First-principles data

Formula, Space group, Case, Functional, Result, experiment
gahnite (ZnAl2O4), -, temperature: 300, r2SCAN meta-GGA, "largest eigenvalue of κ_lat (r2SCAN, phonon BTE, T = 300 K) 29.19 W/(m K); isotopically pure average lattice thermal conductivity at 300 K (r2SCAN, BTE) 30.04 W/(m K); four-phonon scattering rate of heat-carrying phonons normalized to their total rate at 300 K (Boltzmann equation, r2SCAN functional) 2.9 %; Λ_50 at 300 K (phonon BTE, r2SCAN) 109.2 nm; lattice thermal conductivity along the a axis at 300 K from the Boltzmann transport equation with r2SCAN 29.19 W/(m K); phonon thermal conductivity along b at 300 K from r²SCAN Boltzmann transport calculations 29.19 W/(m K)", "thermal conductivity 27.3 W/(m K) (ceramic, 97.0% dense, xenon flash)"
Sc2TeS2, #71, -, r²SCAN+rVV10, "largest eigenvalue of κ_lat (r2SCAN, phonon BTE, T = 300 K) 7.85 W/(m K)", -
Au7InGa3Rh3O14, R3, -, r2SCAN meta-GGA, "largest eigenvalue of κ_lat (r2SCAN, phonon BTE, T = 300 K) 19.77 W/(m K); r2SCAN lattice thermal conductivity for 50 nm grains normalized to the bulk value at 300 K 36 %", -
SiC4, #224, temperature: 300, r2SCAN meta-GGA, "largest eigenvalue of κ_lat (r2SCAN, phonon BTE, T = 300 K) 4.75 W/(m K); isotopically pure average lattice thermal conductivity at 300 K (r2SCAN, BTE) 4.76 W/(m K); four-phonon scattering rate of heat-carrying phonons normalized to their total rate at 300 K (Boltzmann equation, r2SCAN functional) 56.1 %; Λ_50 at 300 K (phonon BTE, r2SCAN) 4.0 nm; lattice thermal conductivity along the a axis at 300 K from the Boltzmann transport equation with r2SCAN 4.75 W/(m K); phonon thermal conductivity along b at 300 K from r²SCAN Boltzmann transport calculations 4.75 W/(m K)", -
Ag2MgSnTe4, #82, temperature: 300, r2SCAN meta-GGA, "largest eigenvalue of κ_lat (r2SCAN, phonon BTE, T = 300 K) 1.26 W/(m K); isotopically pure average lattice thermal conductivity at 300 K (r2SCAN, BTE) 1.25 W/(m K); Γ_4ph/Γ_total of heat-carrying phonons (r2SCAN, 300 K) 29 %; Λ_50 at 300 K (phonon BTE, r2SCAN) 73.3 nm; lattice thermal conductivity along the a axis at 300 K from the Boltzmann transport equation with r2SCAN 1.26 W/(m K); phonon thermal conductivity along b at 300 K from r²SCAN Boltzmann transport calculations 1.26 W/(m K)", -
ZnInPS, #160, -, r2SCAN meta-GGA, "largest eigenvalue of κ_lat (r2SCAN, phonon BTE, T = 300 K) 15.17 W/(m K)", -
PbCdSiS4, #40, -, r²SCAN+rVV10, "largest eigenvalue of κ_lat (r2SCAN, phonon BTE, T = 300 K) 0.69 W/(m K)", -
In2Ga3O6N, R3m, temperature: 300, r2SCAN meta-GGA, "largest eigenvalue of κ_lat (r2SCAN, phonon BTE, T = 300 K) 23.95 W/(m K); isotopically pure average lattice thermal conductivity at 300 K (r2SCAN, BTE) 20.97 W/(m K); four-phonon scattering rate of heat-carrying phonons normalized to their total rate at 300 K (Boltzmann equation, r2SCAN functional) 3.6 %; Λ_50 at 300 K (phonon BTE, r2SCAN) 109.6 nm; lattice thermal conductivity along the a axis at 300 K from the Boltzmann transport equation with r2SCAN 23.95 W/(m K); phonon thermal conductivity along b at 300 K from r²SCAN Boltzmann transport calculations 23.95 W/(m K)", -